First-principles data

| formula | symmetry | functional | ħω_p [eV] | rms Fermi velocity ⟨v_F²⟩^(1/2) [×10⁵ m/s] | ρ0 × λ [×10⁻¹⁶ Ω m²] | lowest Drude plasma frequency [eV] | largest principal plasma frequency [eV] | resistivity × MFP along the best axis [×10⁻¹⁶ Ω m²] |
|---|---|---|---|---|---|---|---|---|
| ZrMoAl6 | P4/mmm, #123 | DFT (r2SCAN) | 2.49 | 3.54 | 31.1 | 2.41 | 2.53 | 29.8 |
| La2MgCoZn | P4/mmm, #123 | DFT (r2SCAN) | 3.48 | 3.80 | 17.3 | 3.27 | 3.58 | 17.3 |
| Au2SnBi | Pmmn, #59 | r2SCAN+rVV10 | 6.50 | 10.3 | 12.6 | 6.29 | 6.81 | 11.5 |
| Ni6Sn2Si | P-62m, #189 | DFT (r2SCAN) | 3.33 | 4.64 | 20.8 | 3.12 | 3.73 | 16.3 |